Relaxed structures from a DFT study of interstitial H near the interface of Al2O3 on Si(001)

They can include metastable forms and reference structures, such as a clean host or a free molecule. Learned potentials proposed many of the starting structures, and made any amorphous part.

A periodic cell (Al108H9O186Si208, charge -1), relaxed in HSE06:
511
Lattice="10.8885 10.8885 0 -10.8885 10.8885 0 0.0498 0.3116 31.9149" pbc="T T T"
O 1.455 4.248 0.102
O 4.015 7.094 0.141
O 1.434 15.11 0.103
O -6.825 6.981 0.248
Si -2.385 2.48 0.471
Si -4.903 10.425 0.493
Si 6.014 10.428 0.494
Si 0.226 5.285 0.551
Si -5.733 5.83 0.584
Si 5.101 5.936 0.557
Si -2.528 13.479 0.55
Si 0.239 16.187 0.551
Si -7.873 8.158 0.666
Si 3.022 8.253 0.742
Si -3.172 8.762 0.66
Si 7.741 8.777 0.682
Si -0.203 11.351 0.685
Si 2.548 14.054 0.737
Si 2.543 3.183 0.762
Si -10.701 11.013 0.773
H -9.728 9.846 1.04
Si 1.367 6.959 1.825
Si -4.027 12.226 1.837
Si 6.927 12.22 1.805
Si 1.363 17.84 1.842
Si -1.333 4.133 1.865
Si -4.075 6.957 1.862
Si 6.792 6.993 1.864
Si -6.654 9.676 1.933
Si -1.408 9.709 1.887
Si 9.473 9.741 1.924
Si -1.346 15.068 1.879
Si 4.107 4.35 1.999
Si 4.311 9.68 2
Si 1.41 12.432 1.996
Si 4.116 15.175 2.02
Si 1.41 1.601 2.063
Si -2.671 5.573 3.169
Si 0.025 8.322 3.184
Si 2.842 11.036 3.249
Si -5.373 13.728 3.166
Si 5.552 13.686 3.152
Si -2.696 16.492 3.184
Si -0.002 19.209 3.186
Si 2.7 5.663 3.329
Si -5.393 8.277 3.329
Si -8.044 11.065 3.253
Si -0.012 13.757 3.334
Si 2.709 16.53 3.319
Si -0.018 2.893 3.37
Si 5.53 8.28 3.394
Si -2.693 11.033 3.352
Si 8.182 11.028 3.376
Si -4.03 4.208 4.546
Si -9.476 9.674 4.544
Si -1.331 6.953 4.566
Si 1.414 9.673 4.561
Si -6.719 12.421 4.619
Si 4.17 12.414 4.604
Si -4.035 15.106 4.554
Si -1.33 17.844 4.584
Si -1.34 1.506 4.702
Si 1.376 4.261 4.671
Si -6.791 6.961 4.669
Si 4.097 6.964 4.687
Si -4.037 9.639 4.681
Si 6.869 9.649 4.731
Si -1.336 12.396 4.692
Si 1.377 15.133 4.655
Si -5.396 5.562 5.941
Si 0.071 0.127 5.965
Si -2.703 2.895 6
Si 2.772 2.876 5.974
Si 0.022 5.629 5.997
Si 5.489 5.563 5.958
Si -8.148 8.341 5.98
Si -2.66 8.284 5.996
Si 2.741 8.341 5.999
Si -5.391 11.048 6.003
Si 0.068 11.019 5.967
Si 5.48 11.043 6.016
Si -2.701 13.784 5.996
Si 2.776 13.758 5.965
Si 0.018 16.499 5.989
Si -2.648 19.172 6.026
Si 1.412 1.499 7.331
Si 4.131 4.228 7.33
Si -1.331 4.252 7.349
Si -4.044 6.922 7.329
Si 6.845 6.922 7.343
Si -6.778 9.685 7.343
Si -1.293 9.667 7.33
Si 9.609 9.67 7.343
Si 1.415 12.387 7.332
Si 4.132 15.119 7.32
Si 1.398 17.858 7.344
Si 1.394 6.976 7.359
Si 4.105 9.685 7.362
Si -4.036 12.408 7.365
Si 6.843 12.412 7.366
Si -1.329 15.133 7.353
Si 0.036 2.864 8.687
Si -2.682 5.597 8.718
Si 2.779 5.594 8.688
Si -5.404 8.306 8.683
Si 0.046 8.335 8.717
Si 5.483 8.305 8.695
Si -8.133 11.031 8.711
Si -2.648 11.034 8.694
Si 2.749 11.032 8.723
Si 8.237 11.036 8.693
Si 0.038 13.749 8.691
Si -5.412 13.773 8.705
Si 5.472 13.778 8.704
Si -2.681 16.48 8.723
Si 2.78 16.482 8.68
Si 0.055 19.216 8.716
Si 1.405 4.23 10.03
Si -4.019 9.665 10.034
Si 6.871 9.668 10.038
Si -6.768 12.399 10.039
Si 4.119 12.403 10.041
Si 1.408 15.12 10.028
Si -1.314 1.508 10.085
Si -4.041 4.233 10.067
Si -6.75 6.941 10.063
Si 4.137 6.94 10.072
Si -1.324 6.986 10.055
Si -9.49 9.678 10.093
Si 1.389 9.68 10.1
Si -1.311 12.393 10.089
Si -4.041 15.117 10.07
Si -1.32 17.872 10.054
Si 2.745 2.849 11.389
Si -2.709 2.861 11.437
Si -5.352 5.614 11.442
Si 0.047 5.615 11.367
Si -8.122 8.295 11.418
Si -2.678 8.323 11.443
Si 2.761 8.295 11.422
Si 8.214 8.323 11.443
Si -5.363 11.064 11.362
Si 5.525 11.067 11.362
Si -2.708 13.746 11.439
Si 2.745 13.74 11.392
Si -5.352 16.5 11.446
Si 0.05 16.503 11.367
Si 0.033 0.142 11.475
Si 0.03 11.031 11.485
Si -1.344 4.292 12.702
Si -6.7 9.686 12.669
Si 4.186 9.688 12.668
Si -6.728 15.067 12.694
Si 4.164 15.07 12.693
Si -1.344 15.181 12.7
Si 1.406 1.52 12.812
Si 1.382 6.933 12.782
Si 9.525 9.686 12.85
Si -4.057 12.372 12.831
Si 1.406 12.411 12.816
Si 6.833 12.376 12.83
Si 1.386 17.824 12.777
Si -3.985 6.965 12.854
Si -1.369 9.684 12.853
Si -3.983 17.854 12.854
Si 2.823 5.518 14.012
Si 2.826 16.41 14.007
Si -0.046 2.944 14.059
Si -5.361 8.422 14.104
Si 5.528 8.424 14.102
Si -8.026 10.991 14.058
Si 2.864 10.993 14.059
Si -0.05 13.833 14.059
Si -2.606 5.57 14.223
Si -0.012 8.275 14.163
Si -5.438 13.753 14.164
Si 5.454 13.756 14.165
Si -2.605 16.46 14.222
Si -0.005 19.166 14.161
Si -2.74 11.038 14.275
Si 8.153 11.042 14.271
Si -6.732 6.967 15.261
Si 4.154 6.968 15.26
Si 1.443 4.187 15.366
Si -9.441 9.669 15.358
Si 1.444 9.669 15.353
Si 1.443 15.08 15.356
Si -1.389 1.657 15.518
Si -1.393 12.545 15.518
Si -4.049 15.083 15.521
Si 6.842 15.085 15.527
Si -6.788 12.365 15.553
Si 4.105 12.368 15.553
Si -1.288 6.941 15.679
Si -4.121 9.686 15.713
Si 6.772 9.691 15.708
Si -1.284 17.833 15.677
Si 0.465 0.599 16.401
Si 0.468 11.492 16.392
Si -5.188 5.901 16.641
Si 5.705 5.904 16.634
Si 2.672 8.135 16.611
Si -8.731 13.168 16.568
Si 2.157 13.175 16.558
Si 2.679 19.021 16.616
Si 0.519 5.803 16.76
Si 0.523 16.694 16.754
Si -2.913 8.103 17.022
Si -2.938 13.614 17.04
Si 7.959 13.619 17.045
Si -2.908 18.998 17.02
O 1.569 7.018 17.141
Si -5.296 11.323 17.09
Si 5.603 11.328 17.087
O 1.572 17.906 17.145
O -4.035 6.912 17.277
O -4.026 17.801 17.264
O -3.926 12.272 17.503
O 6.971 12.277 17.507
H 0.149 0.299 17.825
H 4.936 5.347 17.763
O -7.297 8.709 17.801
O 3.579 8.723 17.794
H 0.159 11.2 17.821
H 4.924 16.23 17.762
O 2.188 2.35 18.23
O 0.434 5.047 18.211
O 2.176 13.248 18.219
O 0.44 15.932 18.201
O -2.367 8.753 18.389
O 8.517 8.758 18.39
O -2.6 3.354 18.471
O -2.613 14.238 18.466
O -5.697 11.268 18.724
O 5.199 11.27 18.72
Al 1.062 3.626 19.249
Al 1.065 14.514 19.245
O -9.394 10.033 19.285
O 1.484 10.034 19.284
Al -9.277 11.742 19.296
Al 1.612 11.742 19.28
Al 3.731 8.265 19.448
Al -3.868 11.774 19.406
Al 7.024 11.78 19.412
Al -7.158 8.264 19.459
O 2.498 4.666 19.597
O -5.458 7.61 19.617
O 5.431 7.614 19.581
O -2.11 11.495 19.599
O 8.779 11.499 19.613
O 2.499 15.559 19.604
O 0.338 2.052 19.67
O 0.345 12.937 19.682
Al 1.161 6.042 19.763
O -5.492 15.585 19.825
O 5.412 15.599 19.828
Al 1.155 16.935 19.752
O -2.965 5.614 19.874
Al -2.247 9.631 19.929
Al 8.64 9.635 19.935
O -2.982 16.502 19.852
O 2.245 7.474 19.992
Al -4.647 17.038 20.022
O 2.242 18.363 19.998
Al -4.626 6.156 20.059
O -0.196 7.199 20.108
Al -3.261 14.662 20.14
O -0.203 18.089 20.094
Al -3.243 3.777 20.15
O -3.983 10.159 20.301
O 6.9 10.162 20.305
O -4.314 13.183 20.307
O 6.586 13.194 20.312
Al 0.852 8.78 20.354
Al -6.446 11.099 20.414
Al 4.448 11.09 20.402
Al 0.855 19.671 20.358
O -7.995 11.935 20.518
O 2.906 11.94 20.488
Al -1.051 1.598 20.632
Al 3.894 4.414 20.586
O 0.284 4.668 20.583
Al -1.06 12.485 20.622
Al 3.906 15.324 20.582
O 0.274 15.558 20.564
Al -1.766 6.632 20.723
O -6.601 9.404 20.693
O 4.292 9.396 20.687
Al -1.78 17.525 20.696
O -0.725 9.624 20.804
O -0.72 20.51 20.797
Al -4.862 8.717 20.975
Al 6.035 8.697 20.966
O -2.811 8.107 21.09
O -1.828 14.013 21.146
O -2.816 18.998 21.084
O -1.815 3.128 21.163
O -6.757 13.909 21.632
O 4.139 13.925 21.622
O -4.772 6.62 21.802
O 6.092 6.629 21.762
O -5.653 11.614 21.92
O 5.232 11.624 21.904
O -0.243 0.928 22.028
O 3.4 5.485 22.01
O -0.286 11.815 22.041
Al 2.827 12.79 22.044
O -3.96 14.942 22.038
O 3.421 16.39 22.014
O 1.367 9.2 22.106
Al -8.07 12.772 22.085
Al -5.038 13.383 22.062
Al 5.855 13.394 22.062
O 6.939 14.949 22.062
Al -0.45 15.337 22.134
O 1.37 20.096 22.114
Al -0.447 4.423 22.152
O -1.795 5.684 22.244
O -1.807 16.572 22.213
O 1.539 3.098 22.397
O 1.544 14.003 22.37
Al -0.252 10.028 22.516
Al -0.263 20.925 22.512
Al 4.647 6.47 22.736
O -4.657 9.141 22.741
O 6.225 9.138 22.736
Al 4.663 17.365 22.765
Al -2.69 8.447 22.898
Al 8.204 8.453 22.901
Al -4.217 10.933 22.92
Al 6.669 10.933 22.887
O -3.523 12.561 22.902
O 7.356 12.565 22.909
Al -2.561 3.117 22.979
Al 2.176 4.629 22.992
Al -2.558 14.008 22.952
Al 2.183 15.532 22.973
O 0.73 16.496 23.033
Al -3.655 5.573 23.119
O 0.721 5.588 23.065
Al -3.668 16.456 23.077
O 3.97 7.97 23.232
O -0.899 8.291 23.181
O 8.383 10.245 23.155
O -0.896 19.188 23.179
O -6.899 7.982 23.257
O -2.527 10.222 23.256
O 2.171 11.775 23.305
O -0.815 3.149 23.439
Al -8.459 8.787 23.413
Al 2.408 8.752 23.403
O -8.7 11.757 23.365
O -0.811 14.064 23.416
Al 0.44 1.786 23.523
Al 0.443 12.709 23.48
Al 0.031 17.883 23.93
O -3.246 18.013 23.929
Al 0.002 6.972 23.952
O -3.231 7.149 23.969
O -5.601 13.618 23.958
O 5.283 13.625 23.958
O -5.398 16.454 23.952
O 5.493 16.459 23.993
O -0.116 10.8 24.239
O -0.152 21.724 24.237
O -2.921 4.343 24.323
Al -5.908 9.178 24.297
Al 4.96 9.183 24.253
O -2.932 15.233 24.292
O 3.003 4.137 24.447
O 2.993 15.033 24.436
O -5.162 10.83 24.5
O 5.71 10.83 24.471
O 1.455 7.826 24.57
O 1.479 18.723 24.561
O 3.174 9.747 24.708
Al -6.122 15.099 24.696
Al 4.758 15.096 24.712
O -7.69 9.741 24.754
Al -1.733 10.478 24.839
Al 9.105 10.526 24.787
Al 2.119 11.323 25.061
Al -5.808 12.319 25.094
Al 5.07 12.314 25.077
Al -8.754 11.327 25.153
O 1.059 2.064 25.3
O 1.041 12.953 25.263
O -0.62 17.017 25.32
O -0.63 6.128 25.366
O 8.4 9.09 25.536
Al -1.999 5.022 25.631
Al 7.344 7.668 25.608
O 5.655 8.266 25.609
Al -2.017 15.954 25.573
Al -3.477 7.672 25.664
O -5.17 8.281 25.651
O -2.328 9.047 25.697
O 3.434 12.446 25.658
O -7.429 12.464 25.711
Al 2.34 14.019 25.835
Al 2.338 3.153 25.861
O 8.428 11.538 26.072
Al 1.994 8.453 26.188
O -2.318 11.5 26.173
Al 2.018 19.34 26.19
O 1.436 10.237 26.443
O -3.143 17.003 26.436
O -3.146 6.087 26.459
O -9.429 10.192 26.507
O -4.968 12.947 26.532
O -6.326 15.302 26.466
O 4.514 15.251 26.484
O 1.869 4.923 26.574
O 5.848 12.939 26.551
O 1.877 15.767 26.597
O -0.978 4.179 26.834
O 3.462 7.459 26.76
O -1.01 15.116 26.794
O 3.475 18.331 26.778
Al 0.294 5.753 26.918
Al 0.299 16.604 26.87
Al 3.416 5.727 27.05
Al 3.427 16.599 27.072
O 0.778 18.37 27.11
O 0.786 7.543 27.162
Al 8.115 9.815 27.203
Al -3.506 12.278 27.171
Al 7.337 12.312 27.155
Al -5.681 8.128 27.432
Al 5.181 8.137 27.403
Al -2.652 9.762 27.354
O 7.223 8.311 27.579
O -1.08 20.636 27.636
O -3.625 8.287 27.662
Al -6.078 13.835 27.66
O 2.766 13.765 27.703
Al 4.74 13.777 27.694
O -8.048 13.869 27.715
Al 0.415 10.872 27.761
Al -1.144 2.9 28.023
O -0.949 9.738 27.951
Al -1.203 13.898 28.008
Al 0.481 21.575 27.982
Al -3.256 6.59 28.184
O -3.804 10.907 28.208
O 7.007 10.921 28.157
O 8.006 13.539 28.163
O -2.911 13.558 28.179
Al -3.272 17.522 28.16
Al -0.357 19.119 28.229
O -5.221 6.559 28.29
O 5.686 6.598 28.284
O -0.264 12.431 28.339
O 4.684 9.448 28.37
O -6.156 9.473 28.356
O -0.247 1.421 28.459
Al -0.244 8.143 28.477
O -1.454 6.908 28.551
O -1.474 17.871 28.593
O 0.539 5.308 28.681
O 0.505 16.139 28.65
Al 1.93 4.276 28.833
O 3.35 5.347 28.835
O 4.439 12.267 28.797
O -6.332 12.356 28.786
Al 1.91 15.101 28.78
O 3.346 16.152 28.841
O 1.806 10.968 28.945
O -8.82 11.093 28.918
Al 2.713 12.453 28.949
O 5.649 14.671 28.95
O -5.235 14.754 28.943
Al -8.063 12.596 28.972
Al -5.407 10.804 29.11
Al 5.455 10.77 29.118
O -2.911 5.232 29.307
O -2.884 16.149 29.275
O 0.564 20.113 29.272
Al 5.022 5.461 29.431
Al 5.034 16.28 29.433
Al 7.34 14.518 29.532
Al -3.569 14.569 29.532
Al -1.052 5.409 29.619
Al -1.05 16.355 29.619
O -0.923 3.538 29.659
O -0.971 14.435 29.692
O 1.696 2.811 29.863
O 0.567 8.631 29.864
O 1.655 13.629 29.851
Al -0.016 12.999 30.179
Al 0.02 2.098 30.269
Al -9.26 10.078 30.29
Al 1.409 9.969 30.387
O -5.176 10.925 30.836
O 5.716 10.898 30.837
O -10.234 11.385 31.043
O 0.415 11.361 31.043
O 7.588 14.006 31.14
O 5.54 16.4 31.058
O -5.356 16.483 31.052
O -0.577 6.007 31.177
H -2.688 8.7 31.197
H 8.222 8.685 31.224
O -8.18 9.179 31.189
O -3.344 14.085 31.155
O -0.509 16.962 31.152
O 2.596 9.615 31.533
H -7.508 13.708 31.607
H 3.375 13.723 31.559
O -0.989 1.968 31.828
O -1.104 12.896 31.89
